Relaxed structures from a DFT study of these cases:
- an O vacancy with added NH near the interface of amorphous HfO2 on amorphous InGaZn4O7
- an O vacancy near the interface of amorphous HfO2 on amorphous InGaZn4O7

They can include metastable forms and reference structures, such as a clean host or a free molecule. Learned potentials proposed many of the starting structures, and made any amorphous part.

A periodic cell (Ga11HHf40In11NO156Zn44, charge +6), relaxed in r2SCAN:
264
Lattice="11 0 0 0 11 0 0 0 26.5684" pbc="T T T"
O 4.387 8.682 0.235
O 10.913 7.223 0.6
O 2.952 6.561 0.703
In 1.554 2.592 0.878
O 9.745 9.61 0.858
O 6.748 9.066 1.017
Zn 7.312 7.206 1.145
Zn 0.242 10.839 1.083
O 6.19 5.6 1.292
O 5.216 0.119 1.55
Zn 5.918 1.935 1.544
O 1.371 4.534 1.541
Zn 2.871 8.42 1.551
In 8.011 10.596 1.593
O 1.875 10.01 1.684
O 10.936 1.644 1.988
Zn 4.428 6.014 1.97
Zn 3.373 0.126 2.177
O 7.85 1.546 2.203
Zn 10.129 8.011 2.2
O 2.692 1.922 2.497
Zn 5.566 9.245 2.637
Ga 9.361 2.424 2.706
O 8.964 4.19 2.653
Zn 7.012 4.494 2.673
O 5.509 3.323 2.792
O 8.41 7.293 2.817
O 4.343 7.804 2.881
Zn 1.499 5.17 3.327
O 0.122 6.483 3.646
Zn 1.021 1.849 3.723
O 3.486 5.441 3.657
O 7.119 10.049 3.66
In 3.745 3.249 3.807
O 10.307 9.167 3.893
O 4.101 10.478 3.962
In 9.112 5.726 4.14
O 9.987 1.851 4.441
Zn 5.821 0.239 4.509
O 1.74 3.512 4.519
Ga 3.789 7.084 4.546
Zn 8.213 8.664 4.452
O 2.259 8.262 4.617
Zn 10.171 10.934 4.636
O 7.171 4.907 4.658
Ga 0.445 7.934 4.713
O 1.334 0.281 5.068
O 5.016 1.992 5.067
Ga 2.783 10.004 5.08
Zn 6.341 3.349 5.247
O 8.342 7.198 5.712
O 5.105 7.356 5.793
O 10.077 4.887 5.887
Zn 9.612 2.993 6.024
Zn 1.053 4.57 6.052
Zn 6.58 6.118 6.137
O 8.996 10.375 6.096
O 2.396 5.902 6.473
O 0.134 7.847 6.521
O 6.038 10.866 6.555
Ga 1.23 1.239 6.67
O 7.844 2.325 6.67
Zn 5.415 8.969 6.815
O 3.342 9.49 6.785
Ga 7.786 0.441 6.933
Zn 4.72 1.454 6.869
O 5.39 4.293 6.851
O 0.404 2.817 7.008
In 9.488 6.452 7.335
Zn 1.991 7.569 7.299
Zn 10.216 9.423 7.258
O 2.907 1.145 7.442
Zn 3.784 5.096 7.532
O 0.402 10.933 7.758
O 7.523 5.559 8.009
In 6.851 3.517 8.184
Ga 2.674 10.349 8.34
O 6.429 8.381 8.46
O 5.28 2.036 8.692
O 7.894 0.157 8.771
Zn 0.531 3.695 8.828
O 10.615 5.4 8.763
O 9.665 8.235 8.781
O 1.983 8.645 8.891
O 2.524 4.011 9.032
O 4.272 6.384 9.04
Zn 5.893 0.195 9.222
Zn 3.184 2.192 9.257
O 4.254 10.17 9.448
Ga 0.191 0.656 9.482
Zn 4.575 8.281 9.485
In 8.007 9.191 9.64
In 6.462 6.336 9.668
O 2.003 0.508 9.777
O 10.548 2.29 9.858
O 7.506 3.146 10.168
In 0.389 8.751 10.204
O 10.164 10.477 10.447
Zn 8.303 1.377 10.481
Ga 10.149 5.867 10.45
In 3.232 5.345 10.576
Zn 5.641 2.428 10.806
O 8.305 6.18 10.849
O 5.245 4.513 10.876
O 6.542 0.573 11.025
O 5.788 7.827 10.98
O 3.773 1.837 11.191
O 0.322 7.014 11.267
In 3.388 10.74 11.35
Zn 8.283 4.242 11.568
O 10.295 4.421 11.627
O 8.199 9.18 11.73
Zn 10.684 2.524 11.825
O 1.626 9.649 11.776
H 5.267 4.484 11.867
O 2.113 4.495 12.154
O 3.543 6.777 12.261
Zn 9.514 10.588 12.322
Zn 2.475 2.61 12.361
O 9.043 1.541 12.484
Zn 8.234 7.358 12.491
Zn 6.664 10.188 12.515
Zn 2.024 7.994 12.649
Ga 5.018 7.829 12.712
O 4.709 9.724 12.694
O 0.9 1.566 13.025
Zn 0.364 5.388 13.008
O 5.15 1.272 13.298
N 6.363 1.109 13.506
O 4.958 4.1 13.519
O 8.067 4.107 13.461
O 6.551 7.053 13.504
Zn 3.269 5.236 13.583
Zn 1.064 10.606 13.726
O 9.481 6.558 13.789
Zn 6.472 5.124 13.969
O 1.218 6.875 14.012
O 10.182 9.863 13.996
Ga 8.75 2.5 14.191
O 2.375 9.291 14.309
O 6.795 1.89 14.413
O 2.753 2.735 14.356
Zn 10.622 7.99 14.442
O 10.669 3.897 14.479
O 7.168 9.694 14.464
Zn 4.154 10.018 14.75
O 4.554 8.011 14.826
Hf 4.587 2.655 14.927
Hf 0.889 2.358 15.084
Hf 9.216 5.19 15.284
O 9.7 1.377 15.388
O 2.996 5.62 15.407
Hf 6.601 7.855 15.534
O 1.231 0.464 15.595
Hf 2.519 7.639 15.614
Hf 8.806 10.292 15.55
O 7.241 5.763 15.683
O 4.628 0.727 15.8
O 8.374 3.451 15.971
O 8.621 8.235 16.028
O 0.632 8.191 16.248
O 4.921 3.877 16.397
O 7.575 0.529 16.815
O 1.719 3.313 16.756
O 5.844 9.315 16.873
O 2.97 9.257 17.023
O 9.744 5.91 17.054
O 5.639 6.845 17.134
O 10.032 9.985 17.142
Hf 3.188 4.817 17.213
Hf 1.29 10.453 17.298
Hf 5.671 0.253 17.423
Hf 8.881 2.114 17.458
Hf 6.514 4.964 17.529
Hf 10.17 7.849 17.563
O 2.972 6.779 17.663
Hf 4.513 8.198 18.09
O 2.242 0.916 18.246
O 10.653 1.021 18.167
O 10.239 3.531 18.205
O 7.33 3.209 18.323
Hf 1.019 2.464 18.592
O 4.77 4.767 18.639
O 8.714 8.601 18.816
O 7.675 5.982 18.863
O 4.773 10.128 18.911
O 0.49 9.271 18.954
O 5.325 1.691 19.118
O 0.091 6.587 19.141
O 2.236 4.24 19.189
O 8.359 0.954 19.339
Hf 9.496 5.14 19.255
Hf 9.622 10.397 19.377
O 5.53 7.636 19.828
Hf 4.164 3.682 20.198
Hf 7.126 2.245 20.295
Hf 7.611 7.777 20.297
Hf 4.385 0.29 20.447
O 8.693 3.596 20.416
Hf 1.528 5.811 20.388
O 0.523 2.298 20.568
O 2.648 7.626 20.623
O 2.43 10.75 20.668
Hf 1.314 9.155 20.797
O 3.353 2.04 21.043
O 10.787 4.847 20.956
O 5.906 3.692 21.125
O 8.835 6.482 21.087
O 8.551 9.546 21.052
O 10.83 10.649 21.102
O 6.182 0.685 21.375
O 3.459 5.167 21.36
Hf 4.65 7.532 21.686
Hf 10.006 3.023 21.81
O 4.579 9.652 21.8
Hf 1.597 1.185 21.889
O 0.003 8.057 22.065
O 6.649 8.267 22.185
O 1.319 5.98 22.483
O 7.915 2.584 22.555
O 5.821 6.047 22.583
Hf 10.001 6.179 22.725
Hf 9.771 9.844 22.754
Hf 6.257 10.256 22.831
O 1.625 3.256 22.919
O 1.728 9.689 22.93
O 10.789 1.401 22.982
Hf 6.533 4.205 23.036
Hf 2.842 4.706 23.301
O 10.247 4.174 23.397
O 3.56 7.364 23.396
O 8.168 10.859 23.452
O 8.158 5.529 23.635
Hf 1.522 7.739 23.601
O 8.926 8.108 23.622
O 2.494 1.056 23.733
O 4.591 3.61 23.661
Hf 7.024 7.236 24.078
O 5.674 0.739 24.217
Hf 0.453 2.584 24.629
O 10.935 6.808 24.618
O 5.902 8.984 24.555
O 10.776 9.716 24.624
Hf 7.774 1.493 24.66
Hf 4.073 1.993 24.938
O 2.391 5.826 24.929
Hf 1.861 10.527 24.914
O 7.133 3.519 24.961
Zn 9.064 4.203 25.085
O 9.509 2.151 25.194
O 5.574 6.158 25.218
O 2.182 8.555 25.343
O 2.37 3.073 25.527
Hf 3.918 7.264 25.531
Hf 9.841 8.228 25.702
O 3.637 0.131 25.815
O 10.928 4.181 25.889
O 8.105 7.281 25.902
O 0.862 0.955 26.017
O 7.321 0.353 26.238
Hf 5.514 10.25 26.209
Zn 5.897 4.469 26.263
O 5.057 2.71 26.495
Hf 1.07 5.734 26.532

A periodic cell (Ga11HHf40In11NO156Zn44, charge +5, net moment 1 μB), relaxed in r2SCAN:
264
Lattice="11 0 0 0 11 0 0 0 26.5684" pbc="T T T"
O 4.377 8.666 0.156
O 10.89 7.203 0.59
O 2.903 6.56 0.678
In 1.537 2.588 0.78
O 9.706 9.597 0.844
O 6.75 9.05 0.949
Zn 0.195 10.843 1.024
Zn 7.287 7.193 1.135
O 6.146 5.607 1.287
O 5.195 0.081 1.525
Zn 5.909 1.9 1.478
O 1.378 4.515 1.487
Zn 2.828 8.439 1.455
O 1.826 10.013 1.646
In 7.982 10.591 1.587
O 10.903 1.653 1.927
Zn 4.387 6.039 1.922
Zn 3.345 0.119 2.099
Zn 10.108 8.02 2.172
O 7.813 1.53 2.259
O 2.661 1.92 2.414
O 8.948 4.192 2.623
Zn 7.002 4.491 2.622
Zn 5.534 9.251 2.554
Ga 9.34 2.424 2.671
O 5.503 3.309 2.73
O 8.39 7.298 2.796
O 4.292 7.835 2.809
Zn 1.465 5.183 3.258
Zn 0.999 1.859 3.644
O 3.452 5.459 3.607
O 0.097 6.484 3.63
O 7.08 10.033 3.615
In 3.705 3.265 3.695
O 10.279 9.173 3.862
O 4.066 10.505 3.917
In 9.084 5.734 4.111
Zn 5.796 0.301 4.385
O 9.988 1.862 4.402
O 1.711 3.525 4.446
Zn 8.191 8.675 4.421
Ga 3.753 7.115 4.468
O 7.139 4.946 4.61
O 2.218 8.276 4.573
Zn 10.165 10.944 4.603
Ga 0.408 7.943 4.689
O 1.305 0.3 5.006
O 4.96 2.037 4.981
Ga 2.743 10.022 5.016
Zn 6.264 3.402 5.129
O 8.318 7.21 5.68
O 5.076 7.392 5.693
O 10.048 4.907 5.864
Zn 9.608 3.005 5.978
Zn 1.031 4.598 5.97
Zn 6.548 6.168 6.109
O 8.992 10.377 6.059
O 6.027 10.959 6.424
O 2.355 5.924 6.454
O 0.098 7.874 6.5
Ga 1.231 1.269 6.602
O 7.858 2.327 6.626
Zn 5.4 9.071 6.588
O 3.315 9.502 6.718
Zn 4.703 1.495 6.781
O 5.37 4.343 6.767
Ga 7.775 0.445 6.877
O 0.415 2.852 6.943
In 9.452 6.481 7.309
Zn 1.958 7.605 7.26
Zn 10.189 9.451 7.268
O 2.906 1.16 7.365
Zn 3.768 5.126 7.474
O 0.409 10.966 7.701
O 7.486 5.604 7.993
In 6.839 3.536 8.068
O 6.41 8.554 8.182
Ga 2.688 10.381 8.274
O 5.259 2.087 8.606
O 7.889 0.145 8.721
Zn 0.56 3.763 8.736
O 10.606 5.448 8.737
O 9.62 8.248 8.777
O 1.942 8.707 8.84
O 2.542 4.029 9.006
O 4.29 6.391 8.981
Zn 5.886 0.269 9.138
Zn 3.252 2.231 9.22
Zn 4.706 8.288 9.187
Ga 0.235 0.7 9.413
O 4.276 10.183 9.377
In 7.871 9.094 9.572
O 2.052 0.596 9.712
O 10.573 2.342 9.743
In 6.421 6.059 9.768
O 7.589 3.269 10.036
Zn 8.375 1.474 10.249
In 0.391 8.791 10.199
Ga 10.126 5.934 10.412
O 10.222 10.531 10.386
In 3.316 5.335 10.54
O 5.974 7.883 10.699
Zn 5.7 2.59 10.844
O 6.562 0.812 10.898
O 5.299 4.551 10.887
O 8.301 6.228 10.892
O 3.839 1.873 11.242
O 0.221 7.094 11.294
In 3.396 10.799 11.257
Zn 8.326 4.273 11.52
O 10.324 4.493 11.606
Zn 10.8 2.621 11.676
O 8.117 9.306 11.688
O 1.646 9.751 11.747
O 2.161 4.58 12.139
O 9.134 1.651 12.226
O 3.61 6.908 12.153
Zn 6.537 10.448 12.212
Zn 9.494 10.659 12.207
Zn 2.547 2.695 12.367
Ga 5.132 7.932 12.356
H 5.081 4.277 12.466
Zn 8.261 7.502 12.507
O 4.76 9.753 12.507
Zn 2.193 8.2 12.691
O 0.92 1.728 12.983
Zn 0.369 5.534 12.962
O 5.906 1.728 13.394
O 6.47 7.227 13.424
O 8.084 4.172 13.45
O 4.931 4.299 13.464
Zn 3.22 5.44 13.544
Zn 1.1 10.771 13.658
O 9.482 6.724 13.821
O 7.341 0.124 13.925
Ga 8.694 2.484 13.871
Zn 6.518 5.275 13.9
O 1.307 7.005 13.933
O 10.25 10.003 13.877
N 7.036 1.419 14.024
O 2.373 9.457 14.344
O 2.87 2.649 14.357
Zn 10.692 8.132 14.403
O 10.799 4.196 14.532
Hf 4.697 2.525 14.903
Hf 0.897 2.523 15.031
O 4.463 8.148 14.975
O 9.716 1.766 15.247
Zn 3.977 10.139 15.226
Hf 9.246 5.321 15.286
O 8.079 8.829 15.327
O 2.983 5.647 15.385
Hf 8.972 10.539 15.491
O 1.087 0.608 15.586
O 7.216 5.944 15.589
Hf 2.508 7.645 15.623
Hf 6.372 7.831 15.57
O 4.752 0.798 15.955
O 8.138 3.814 16.171
O 4.968 3.92 16.225
O 0.635 8.215 16.221
O 7.625 0.71 16.52
O 1.706 3.352 16.736
O 9.72 6.239 16.955
O 2.99 9.337 16.979
O 5.876 9.334 16.966
O 10.083 9.972 17.002
Hf 3.204 4.808 17.193
O 5.593 6.79 17.179
Hf 1.265 10.434 17.207
Hf 8.714 2.281 17.339
Hf 6.56 4.906 17.438
O 2.949 6.806 17.629
Hf 5.893 0.275 17.686
Hf 10.378 7.934 17.797
O 10.157 3.699 18.138
Hf 4.504 8.208 18.13
O 1.949 0.931 18.241
O 10.221 1.16 18.288
O 7.222 3.083 18.4
Hf 0.839 2.523 18.582
O 4.765 4.637 18.555
O 7.653 5.963 18.798
O 8.81 8.674 18.915
O 0.648 9.264 18.858
O 7.493 0.442 18.982
O 4.727 10.123 18.962
O 2.207 4.18 19.143
O 5.12 1.702 19.2
O 0.135 6.603 19.22
Hf 9.437 5.186 19.356
Hf 9.314 10.689 19.572
O 5.515 7.621 19.822
Hf 4.184 3.492 20.127
Hf 7.584 7.802 20.301
Hf 7.152 2.116 20.379
O 0.517 2.249 20.549
O 8.55 3.756 20.503
Hf 1.574 5.687 20.465
Hf 4.34 0.214 20.567
O 2.636 7.523 20.663
O 2.398 10.63 20.684
O 8.946 1.247 20.817
Hf 1.237 9.05 20.758
O 10.765 4.79 20.975
O 8.849 6.526 21.05
O 3.299 1.953 21.107
O 5.867 3.582 21.136
O 10.78 10.47 21.076
O 8.262 9.626 21.219
O 3.383 4.957 21.375
O 6.11 0.682 21.474
Hf 9.882 2.852 21.722
Hf 4.626 7.482 21.712
O 4.65 9.578 21.835
Hf 1.559 1.088 21.887
O 10.964 7.955 22.086
O 6.637 8.101 22.181
O 1.311 5.873 22.527
O 5.701 5.976 22.604
O 7.794 2.608 22.696
Hf 10 6.046 22.692
Hf 6.483 10.133 22.728
O 1.534 3.12 22.884
O 1.608 9.638 22.926
Hf 9.819 9.904 22.852
O 10.78 1.212 23.023
Hf 6.472 4.167 23.041
Hf 2.781 4.524 23.333
O 10.168 4.029 23.382
O 3.536 7.427 23.411
O 8.143 5.526 23.545
Hf 1.485 7.672 23.589
O 8.227 10.905 23.562
O 2.574 0.926 23.669
O 4.569 3.523 23.665
O 8.866 8.2 23.703
Hf 7.021 7.179 24.111
O 5.681 0.666 24.251
O 6.018 8.986 24.514
Hf 0.353 2.546 24.586
O 10.876 6.749 24.597
Hf 7.701 1.531 24.681
O 10.757 9.716 24.695
Hf 4.073 1.889 24.892
O 2.37 5.787 24.897
Hf 1.843 10.483 24.897
O 7.109 3.586 25.03
Zn 9.027 4.189 25.09
O 9.457 2.119 25.245
O 5.542 6.145 25.227
O 2.105 8.505 25.345
O 2.333 3.052 25.385
Hf 3.877 7.225 25.501
Hf 9.793 8.193 25.692
O 3.603 0.082 25.837
O 10.901 4.159 25.878
O 8.109 7.146 25.916
O 0.86 0.944 25.983
Hf 5.526 10.235 26.125
O 7.26 0.419 26.306
Zn 5.834 4.447 26.283
O 4.987 2.683 26.474
Hf 1.034 5.724 26.487

A periodic cell (Ga11HHf40In11NO156Zn44, charge +5, net moment 1 μB), relaxed in r2SCAN:
264
Lattice="11 0 0 0 11 0 0 0 26.5684" pbc="T T T"
O 4.381 8.65 0.131
O 10.891 7.186 0.579
O 2.917 6.543 0.673
In 1.591 2.571 0.794
O 6.761 9.037 0.943
O 9.726 9.582 0.881
Zn 7.296 7.176 1.132
Zn 0.207 10.843 1.051
O 6.169 5.589 1.29
Zn 5.899 1.876 1.446
O 5.196 0.057 1.508
O 1.357 4.503 1.484
Zn 2.863 8.427 1.459
O 1.856 10.004 1.632
In 7.991 10.591 1.563
Zn 4.412 6.029 1.932
O 10.934 1.649 1.957
Zn 3.362 0.115 2.139
O 7.831 1.525 2.239
Zn 10.142 8.013 2.187
O 2.691 1.918 2.448
O 5.46 3.303 2.641
O 8.948 4.178 2.626
Zn 5.553 9.267 2.555
Ga 9.357 2.413 2.68
Zn 6.983 4.438 2.662
O 8.423 7.269 2.791
O 4.322 7.837 2.825
Zn 1.523 5.183 3.253
O 3.499 5.465 3.634
O 0.146 6.505 3.633
O 7.126 10.022 3.617
Zn 1.025 1.862 3.671
In 3.776 3.243 3.759
O 10.276 9.184 3.924
O 4.117 10.536 3.951
In 9.121 5.704 4.105
O 9.99 1.878 4.43
Zn 8.182 8.605 4.364
Zn 5.869 0.265 4.46
O 1.767 3.527 4.464
Ga 3.805 7.122 4.505
O 7.167 4.908 4.625
O 2.275 8.302 4.624
Ga 0.458 7.963 4.703
Zn 10.129 10.96 4.653
O 1.356 0.311 5.038
O 5.084 2.045 5.042
Ga 2.811 10.045 5.07
Zn 6.406 3.373 5.361
O 8.345 7.206 5.689
O 5.135 7.407 5.742
O 10.098 4.913 5.863
Zn 9.636 3.01 6.032
Zn 1.086 4.621 5.972
Zn 6.589 6.133 6.119
O 9.075 10.546 6.242
O 2.413 5.956 6.45
O 0.174 7.898 6.522
O 6.104 10.883 6.491
Ga 1.303 1.297 6.62
Zn 4.786 1.419 6.832
O 7.857 2.408 6.754
Zn 5.461 9.008 6.791
O 3.388 9.53 6.78
O 5.459 4.421 6.88
Ga 7.773 0.525 7.037
O 0.463 2.867 6.956
In 9.52 6.495 7.3
Zn 2.072 7.662 7.262
Zn 10.296 9.488 7.263
O 2.968 1.198 7.402
Zn 3.81 5.169 7.505
O 0.57 10.955 7.757
O 7.597 5.598 8.052
In 6.827 3.587 8.298
Ga 2.739 10.453 8.324
O 6.468 8.415 8.457
O 5.297 2.096 8.611
Zn 0.673 3.819 8.737
O 10.727 5.519 8.725
O 9.692 8.29 8.767
O 7.804 0.272 8.905
O 2.087 8.724 8.9
O 2.657 4.079 9.002
O 4.272 6.521 8.991
Zn 3.377 2.282 9.299
Ga 0.304 0.769 9.433
Zn 5.869 0.487 9.539
Zn 4.581 8.393 9.491
O 4.324 10.287 9.476
In 6.499 6.48 9.634
In 8.031 9.265 9.614
O 10.714 2.427 9.749
O 2.112 0.65 9.795
In 0.44 8.832 10.13
O 7.464 3.212 10.281
O 10.245 10.557 10.32
Ga 10.203 6.002 10.391
In 3.305 5.447 10.535
Zn 8.324 1.486 10.557
O 8.363 6.306 10.838
O 5.39 4.829 10.866
O 5.773 7.956 11.023
O 6.588 0.767 11.33
O 3.972 1.869 11.271
O 0.36 7.137 11.259
In 3.397 10.81 11.362
Zn 8.365 4.371 11.521
O 10.364 4.513 11.526
Zn 5.819 2.63 11.577
Zn 10.945 2.644 11.681
O 8.215 9.272 11.698
H 5.53 5.184 11.755
O 1.631 9.728 11.774
O 2.202 4.474 12.046
Zn 9.599 10.636 12.17
O 9.353 1.617 12.287
O 3.538 6.844 12.257
Zn 2.679 2.647 12.42
Zn 8.165 7.445 12.512
Zn 1.972 8.02 12.594
Zn 6.656 10.32 12.62
Ga 5.009 7.907 12.764
O 4.676 9.876 12.793
O 1.045 1.628 12.969
Zn 0.161 5.429 13.024
O 5.47 3.402 13.385
O 8.208 4.121 13.406
O 6.479 6.882 13.472
Zn 2.893 5.389 13.552
Zn 1.123 10.633 13.649
O 9.477 6.59 13.807
O 10.225 9.819 13.843
O 7.577 1.101 13.981
Ga 8.996 2.521 14.01
Zn 6.501 4.933 13.956
O 1.262 6.769 13.953
O 2.308 9.202 14.318
O 7.168 9.481 14.342
O 2.913 2.719 14.393
O 10.721 3.925 14.439
Zn 10.692 7.965 14.449
O 4.569 8.051 14.807
Zn 4.068 10.022 14.846
N 6.776 1.353 14.975
Hf 0.974 2.346 15.035
Hf 4.752 2.449 14.997
O 9.879 1.431 15.329
Hf 9.217 5.194 15.318
Hf 8.865 10.26 15.283
O 3.088 5.588 15.374
O 1.357 0.45 15.505
Hf 6.587 7.797 15.526
Hf 2.52 7.58 15.63
O 7.225 5.704 15.676
O 8.406 3.421 15.847
O 4.574 0.616 15.959
O 8.578 8.261 16.027
O 7.298 0.781 16.129
O 0.62 8.02 16.235
O 4.93 3.824 16.327
O 1.659 3.288 16.735
O 10.134 10.006 16.774
O 2.945 9.187 16.995
O 5.922 9.267 16.959
O 9.7 5.96 17.086
O 5.559 6.785 17.084
Hf 3.166 4.73 17.188
Hf 1.253 10.373 17.188
Hf 8.816 2.145 17.349
Hf 5.735 0.197 17.636
Hf 6.452 4.967 17.559
O 2.951 6.7 17.643
Hf 10.081 7.955 17.56
Hf 4.495 8.152 18.092
O 1.991 0.861 18.218
O 10.116 3.533 18.184
O 10.337 1.023 18.253
O 7.299 3.18 18.264
O 7.633 0.564 18.546
Hf 0.862 2.435 18.601
O 4.711 4.665 18.614
O 7.614 6.028 18.829
O 0.337 9.31 18.818
O 8.679 8.736 18.872
O 4.664 10.08 18.929
O 5.134 1.676 19.135
O 2.178 4.128 19.132
O 0.087 6.635 19.196
Hf 9.447 5.198 19.275
Hf 9.354 10.633 19.544
O 5.487 7.605 19.802
Hf 7.121 2.155 20.228
Hf 4.112 3.472 20.161
Hf 7.569 7.792 20.293
Hf 1.524 5.693 20.391
Hf 4.309 0.171 20.546
O 8.496 3.781 20.474
O 0.501 2.185 20.558
O 2.593 7.534 20.647
Hf 1.124 8.992 20.632
O 2.361 10.529 20.645
O 8.884 1.26 20.662
O 10.753 4.746 20.903
O 8.866 6.524 21.009
O 3.264 1.881 21.075
O 5.841 3.543 21.094
O 10.775 10.502 21.078
O 8.267 9.64 21.197
O 6.161 0.63 21.312
O 3.343 4.943 21.349
Hf 9.828 2.836 21.67
Hf 4.611 7.496 21.695
O 4.644 9.595 21.833
Hf 1.507 0.98 21.89
O 10.929 7.966 22.049
O 6.626 8.11 22.156
O 1.274 5.878 22.476
O 5.687 5.974 22.556
Hf 9.997 6.027 22.645
O 7.796 2.603 22.668
Hf 6.527 10.152 22.67
O 1.528 3.093 22.882
O 1.473 9.694 22.93
Hf 9.862 9.917 22.886
O 10.741 1.193 23.02
Hf 6.469 4.168 22.998
O 10.154 4.017 23.324
Hf 2.744 4.52 23.307
O 3.515 7.434 23.383
O 8.137 5.543 23.505
Hf 1.47 7.688 23.538
O 8.24 10.931 23.53
O 4.548 3.531 23.614
O 2.553 0.906 23.66
O 8.847 8.244 23.715
Hf 7.022 7.194 24.105
O 5.688 0.691 24.17
O 6.033 9.004 24.481
Hf 0.341 2.545 24.576
O 10.868 6.775 24.552
Hf 7.689 1.542 24.655
Hf 4.075 1.888 24.844
O 10.723 9.753 24.759
O 2.35 5.787 24.872
Hf 1.829 10.487 24.919
O 7.097 3.606 24.981
Zn 9.019 4.203 25.045
O 9.443 2.137 25.234
O 5.535 6.153 25.205
O 2.097 8.502 25.306
O 2.331 3.046 25.382
Hf 3.859 7.212 25.48
Hf 9.791 8.185 25.691
O 3.621 0.079 25.804
O 10.89 4.184 25.822
O 8.106 7.13 25.905
O 0.86 0.956 26.002
Hf 5.525 10.221 26.1
O 7.249 0.411 26.276
Zn 5.844 4.447 26.276
O 5.01 2.664 26.416
Hf 1.033 5.709 26.479
